Calculated properties

h-MgO ((11-20) plane strained biaxially by +1.5%) was studied in rigid-ion Morse (force field), where its energy relative to the unstrained cell equals 2.239 meV/atom and its mean in-plane stress, positive in tension equals 2.134 GPa.
Within GFN1-xTB (tight binding), Be4CdTe5 (#119) (uniaxial strain ∥ [001]: +1.6%, transverse dimensions constant) is found to have an energy relative to the unstrained cell of 2.199 meV/atom and a uniaxial stress, positive in tension of 1.848 GPa.
TaVNi6 (#65) (uniaxial strain ∥ [100]: +3%, transverse dimensions constant) was studied in PET-OMAD-S (machine-learned potential), where its energy relative to the unstrained cell equals 11.10 meV/atom and its uniaxial stress, positive in tension equals 10.04 GPa.
Within r2SCAN+rVV10, ordered Mg0.2Cd0.8Te (#160) (+2.25% [1-100] uniaxial strain) is found to have an energy relative to the unstrained cell of 2.097 meV/atom and a uniaxial stress, positive in tension of 0.886 GPa.
BaS2 (#140) ((001) plane strained biaxially by +1%) was studied in DFT (PBEsol), where its energy relative to the unstrained cell equals 1.411 meV/atom and its mean in-plane stress, positive in tension equals 0.897 GPa.
Within SevenNet-0 (machine-learned potential), chalcopyrite MgSiP2 (+2% [110] uniaxial strain) is found to have an energy relative to the unstrained cell of 1.759 meV/atom and a uniaxial stress, positive in tension of 1.331 GPa.
Sb4Se3 (#166) (-1% [1-100] uniaxial strain) was studied in rVV10, where its energy relative to the unstrained cell equals 0.523 meV/atom and its uniaxial stress, positive in tension equals -0.543 GPa.
ordered PtS0.5Se0.5 (#115) (-2% [110] uniaxial strain) was studied in SG4, where its energy relative to the unstrained cell equals 0.732 meV/atom and its uniaxial stress, positive in tension equals -0.574 GPa.
Within HSE12s, InBSb2 (#115) (+1% [100] uniaxial strain) is found to have an energy relative to the unstrained cell of 0.734 meV/atom and a uniaxial stress, positive in tension of 0.937 GPa.
Within PET-OMat-S (machine-learned potential), AgAlSnS4 (#82) ((001) in-plane biaxial strain of +1.6%, no out-of-plane cell relaxation) is found to have an energy relative to the unstrained cell of 2.587 meV/atom and a mean in-plane stress, positive in tension of 1.050 GPa.
ordered In0.5Al0.25Ga0.25As0.5Sb0.5 (#6) ((001) plane strained biaxially by +3%) was studied in DFT (r2SCAN), where its energy relative to the unstrained cell equals 17.73 meV/atom and its mean in-plane stress, positive in tension equals 3.100 GPa.
Sr2CaGaN3 (#123) ([110]–[001] shear strain: +3.6%) was studied in r2SCAN+D4, where its energy relative to the unstrained cell equals 2.427 meV/atom and its shear stress equals 1.188 GPa.
Within r2SCAN+D3(BJ), SiGeCl4 (Pmn21) (+3% biaxial strain in the (100) plane, other dimensions held) is found to have an energy relative to the unstrained cell of 2.427 meV/atom and a mean in-plane stress, positive in tension of 0.413 GPa.
Within r2SCAN+rVV10, tetragonal BaPbO3 ((100) plane strained biaxially by -1%) is found to have an energy relative to the unstrained cell of 2.206 meV/atom and a mean in-plane stress, positive in tension of -2.316 GPa.
Within Stillinger-Weber (force field), ordered CdS0.2Se0.6Te0.2 (#160) (-2.4% [11-20] uniaxial strain) is found to have an energy relative to the unstrained cell of 3.869 meV/atom and a uniaxial stress, positive in tension of -1.843 GPa.
Cd3ZnS3Te (P3m1) (+1.5% biaxial strain in the (0001) plane) was studied in PET-OMat-S (machine-learned potential), where its energy relative to the unstrained cell equals 2.620 meV/atom and its mean in-plane stress, positive in tension equals 1.026 GPa.
Within DFT (r2SCAN), ordered BaPdTe0.75Se0.25 (#44) ((010) plane strained biaxially by +2%) is found to have an energy relative to the unstrained cell of 9.521 meV/atom and a mean in-plane stress, positive in tension of 2.580 GPa.
V3Al (Pm-3n) (+1.5% uniaxial strain along [110]) was studied in MACE-MPA-0 (machine-learned potential), where its energy relative to the unstrained cell equals 0.607 meV/atom and its uniaxial stress, positive in tension equals 1.343 GPa.
cristobalite-type GeO2 (#92) ((110) plane strained biaxially by +2%) was studied in BLYP, where its energy relative to the unstrained cell equals 1.261 meV/atom and its mean in-plane stress, positive in tension equals 0.825 GPa.
BeCN2 (I-4m2) (+3% biaxial strain in the (001) plane) was studied in DFT (r2SCAN), where its energy relative to the unstrained cell equals 9.012 meV/atom and its mean in-plane stress, positive in tension equals 5.203 GPa.
Within PET-MAD-S 1.6+D3(BJ) (machine-learned potential), Ca3SeC3 (P-6m2) (+2% biaxial strain in the (0001) plane) is found to have an energy relative to the unstrained cell of 7.511 meV/atom and a mean in-plane stress, positive in tension of 3.156 GPa.
Sn4Ge7Si (#156) ((0001) plane strained biaxially by -1%) was studied in MACE-MPA-0 (machine-learned potential), where its energy relative to the unstrained cell equals 1.847 meV/atom and its mean in-plane stress, positive in tension equals -1.115 GPa.
InAl2NP2 (#44) ((001) in-plane biaxial strain of +3%, no out-of-plane cell relaxation) was studied in PET-OMat-S (machine-learned potential), where its energy relative to the unstrained cell equals 19.78 meV/atom and its mean in-plane stress, positive in tension equals 5.340 GPa.
Within MACE-MPA-0 (machine-learned potential), Li2AgBiBr6 (R3) (+1% biaxial strain in the (0001) plane) is found to have an energy relative to the unstrained cell of 0.691 meV/atom and a mean in-plane stress, positive in tension of 0.382 GPa.